Q: What does r²SCAN give for interstitial H near the a-SiO$_2$/a-InGaZnO$_4$ interface (model 2) (0.1 Å into the amorphous InGaZnO4 from interface 1, bonded to 1 O at charge +1, bonded to 1 In + 1 Zn at charge -1) (remark: one site in one model; one charge is only metastable; the glass itself may hold the carrier; the same calculation in HSE06 missed its lab check)?
A: The (+1/-1) charge transition level above the VBM of amorphous InGaZnO$_4$ is 2.32 eV.

Q: What does B2GP-PLYP-D3(BJ)//ωB97X-D3(BJ) give for the gas-phase dissociation ScCl2(OiPr) → ScCl2 + OiPr (remark: not checked against measurements)?
A: The ΔE$_{diss}$(0 K) is 5.41 eV.